Cd3S2Te (Cc) | hybrid DFT (HSE06) | formation energy per atom -0.67 eV atom⁻¹
HfTaSnSe6 (P3m1) | OFR2 (remark: doubtful: it includes the strain energy of another functional's geometry) | formation energy per atom -0.87 eV atom⁻¹
lanthanum yttrium antimonide LaY5Sb6 (C2/m) | AM05 (remark: doubtful: it includes the strain energy of another functional's geometry) | formation energy per atom -1.19 eV atom⁻¹
pyrite-type SiP2 (Pa-3) | SevenNet-0 (machine-learned potential) | formation energy per atom -0.13 eV atom⁻¹